Q: What does r2SCAN+rVV10 give for MoTe2 [P-6m2]?
A: The mean Bader basin volume V_Bader of Mo is 16.1 Å^3 and the mean Bader basin volume V_Bader of Te is 31.0 Å^3.

Q: What does DFT-r2SCAN give for Y5RuSi2 [#55]?
A: The mean Bader basin volume V_Bader of Y is 17.7 Å^3, the mean Bader basin volume V_Bader of Ru is 36.9 Å^3 and the mean Bader basin volume V_Bader of Si is 35.8 Å^3.

Q: What does DFT-r2SCAN give for Pd5Sn7 [#107]?
A: The mean Bader basin volume V_Bader of Pd is 19.6 Å^3 and the mean Bader basin volume V_Bader of Sn is 22.2 Å^3.

Task: estimate the DFT-r2SCAN result for Ti4InAsN2 [P-6m2].
Answer: mean Bader basin volume V_Bader of Ti 9.7 Å^3, mean Bader basin volume V_Bader of In 25.6 Å^3, mean Bader basin volume V_Bader of As 20.4 Å^3 and mean Bader basin volume V_Bader of N 12.1 Å^3